Calculated properties

a-InGaZnO₄ obtained at a quenching rate of 3 K ps⁻¹, Ga atom (neighbours O at 1.87, 1.90 and 1.92 Å; H at 1.53 Å; nearest metal Ga at 2.96 Å; 1.53 Å from the defect) at an O vacancy holding one H (charge -1; as H on metal; the missing O was bonded to 3 Ga; nearest metals Ga at 1.9 Å, Ga at 2.4 Å, Ga at 2.5 Å, Ga at 2.7 Å and Zn at 3.4 Å) | LAK on r2SCAN geometries (remark: such values missed their lab check; a learned potential made the glass; it may ionize in a larger cell; metals trap two of the electrons, and in HSE06 such forms are almost never as stable as charge +1) | quadrupole coupling C_Q of ⁷¹Ga: -31.1 MHz | field-gradient asymmetry η: 0.15